First-principles data

With r2SCAN, we obtain for IrTa3Zr2(10-10) (P6_3/mmc, hexagonal) (d_slab = 14.3 Å) an electronic DOS in a window of about ±0.2 eV centered on the Fermi energy of 0.946 states/eV per atom.

Calculations on Al5Co4Ir (P4/mmm, tetragonal) with BEEF-vdW yield an electronic DOS in a window of about ±0.2 eV centered on the Fermi energy of 0.440 states/eV per atom.

With r²SCAN+rVV10, we obtain for Al2CuNi3Hf2 (P3m1, trigonal) an electronic DOS in a window of about ±0.2 eV centered on the Fermi energy of 0.353 states/eV per atom.

Calculations on ZnNiIrTa(100) (I-4m2, tetragonal) (d_slab = 5.8 Å) with MVS yield an electronic DOS in a window of about ±0.2 eV centered on the Fermi energy of 0.739 states/eV per atom.